Simulation summary

* HfZrO4 (P-4m2), under biaxial strain of -0.8% in the (001) plane: DFT-PBE elastic strain energy 2.746 meV per atom, mean biaxial stress (tension positive) -4.496 GPa
* SnGeSe2, isolated sheet, biaxial strain ε∥ = +4.5%: rev-vdW-DF2 elastic strain energy 22.76 meV per atom, mean normal membrane stress (tension positive) 3.256 N/m
* SnSiC2 (P6_3mc), under biaxial strain of -1.6% in the (0001) plane: DFT-PBE elastic strain energy 8.791 meV per atom, mean biaxial stress (tension positive) -6.710 GPa
* Ta7Fe6 (R-3m), under biaxial strain of +0.8% in the (0001) plane: EAM (force field) elastic strain energy 1.855 meV per atom, mean biaxial stress (tension positive) 2.548 GPa
* Cd6ZnSTe6 (Cm), under biaxial strain of -0.5% in the (100) plane: Stillinger-Weber (force field) elastic strain energy 0.436 meV per atom, mean biaxial stress (tension positive) -0.437 GPa
* TiNb2Mo3N6 (P3m1), +4.5% shear, axes [11-20] and [1-100]: PET-OMat-S (machine-learned potential) elastic strain energy 9.709 meV per atom, tangential stress 6.755 GPa
* LiLaV2O7 (I-4m2), +1% uniaxial strain parallel to [110]: DFT-r2SCAN elastic strain energy 0.931 meV per atom, uniaxial normal stress (compression negative) 2.067 GPa
* Pb2TiSnO6 (P4mm), +2% uniaxial strain along [110], other dimensions held: DFT (LDA) (remark: doubtful: it relaxed to a cell whose proportions differ from the given one's by over 8%) elastic strain energy 4.408 meV per atom, uniaxial normal stress (compression negative) 5.419 GPa
* NbAsP (Cm), -1.5% uniaxial strain parallel to [010]: SevenNet-0 (machine-learned potential) elastic strain energy 0.900 meV per atom, uniaxial normal stress (compression negative) -1.078 GPa
* Co2Pd (P-3m1), under biaxial strain of -2% in the (0001) plane: MACE-MPA-0 (machine-learned potential) elastic strain energy 13.83 meV per atom, mean biaxial stress (tension positive) -9.284 GPa
* HfTi3N4 (Cmmm), +1% biaxial strain in the (001) plane: PET-OMAD-S (machine-learned potential) elastic strain energy 2.969 meV per atom, mean biaxial stress (tension positive) 4.800 GPa
* Fe7Ni (Im-3m), ε_biax = +1.6% in the (111) plane, all other strains zero: CHGNet 0.3.0 (machine-learned potential) elastic strain energy 4.111 meV per atom, mean biaxial stress (tension positive) 3.427 GPa
* WMoS2Se2 (P3m1), +1.2% shear, axes [11-20] and [0001]: SevenNet-l3i5+D3(BJ) (machine-learned potential) elastic strain energy 0.075 meV per atom, tangential stress 0.108 GPa
* Mo2S2SeTe (P3m1), -0.5% biaxial strain in the (0001) plane: DFT (LDA) elastic strain energy 0.803 meV per atom, mean biaxial stress (tension positive) -1.298 GPa
* Ba2LaNbO6 (C2/m), under biaxial strain of +1% in the (100) plane: PET-MAD-S 1.6 (machine-learned potential) elastic strain energy 2.489 meV per atom, mean biaxial stress (tension positive) 2.470 GPa
* PbCdTe2 (C2/m), under biaxial strain of -1.5% in the (001) plane: DFT-PBE elastic strain energy 3.526 meV per atom, mean biaxial stress (tension positive) -1.155 GPa